Calculated properties

(010)-oriented ScTeSe surface (Cmcm, No. 63), t_film = 14.5 Å
functional: SOGGA
remark: doubtful: it includes the strain energy of another functional's geometry
surface formation energy: 0.64 J/m2

CdZnGe₂As₄ (I-4, No. 82)
functional: SG4
V/N: 23.6 Å3/atom

LiNi₂P₂ (I4/mmm, No. 139), neutral vacancy on the Ni sublattice (V_Ni), 25-atom simulation cell, with respect to the elemental phases
functional: MS-PBEl
remark: doubtful: it includes the strain energy of another functional's geometry
formation enthalpy: 1.24 eV

arsenic pentasulfide (As₂S₅) (Fdd2, No. 43), Cl substitutional on S (Cl_S) (next to 2 As), site fraction 1/30
functional: HSE06
calculated ε(lowest unoccupied) − ε(highest occupied): 1.770 eV
total magnetization of the cell: 1 Bohr magnetons
highest spin magnetic moment among all atomic sites: 0.389 Bohr magnetons

Sc₃Pd₂Al₄ (P-6, No. 174)
functional: HSE06
V/N: 17.9 Å3/atom

Mg₄Pt₅Cu (P4/mmm, No. 123), neutral vacancy on the Mg sublattice (V_Mg) (site 1 of 2), 40-atom simulation cell, with respect to the elemental phases
functional: r2SCAN
formation enthalpy: 2.80 eV

(110)-oriented Al₂AsBi surface (I-42d, No. 122), t_film = 8.5 Å
functional: HSE12+SOC
remark: doubtful: it includes the strain energy of another functional's geometry
surface formation energy: 0.59 J/m2

(100)-oriented CaScTiPt₂ surface (I-4m2, No. 119), t_film = 6.6 Å
functional: LDA
E_vac − EF: 3.86 eV

La₂IrAgZn (P-1, No. 2), neutral Zn-on-La antisite defect (Zn_La) (3-fold site), 30-atom simulation cell, with respect to the elemental phases
functional: MACE-MPA-0 (machine-learned potential)
formation enthalpy: 1.44 eV

rubidium (Rb) (I4/mmm, No. 139), (001)-oriented surface, t_film = 5.3 Å
functional: LDA+SOC
E_vac − EF: 2.09 eV
observed: Rb (phase not stated): work function = 2.16 eV (polycrystal, averaged literature data)

Ca₃SiO (Imma, No. 74), Hf substitutional on Ca (Hf_Ca) (10-fold site), site fraction 1/18
functional: r²SCAN+D3(BJ)
remark: doubtful: the moment doesn't fit the electron count, so bands are partly filled on this k-mesh
total magnetization of the cell: 0.519 Bohr magnetons
highest spin magnetic moment among all atomic sites: 0.149 Bohr magnetons

GeI2 (R-3m), sheet, 2 layers
functional: HISS
effective mass of electrons: 0.22 m_0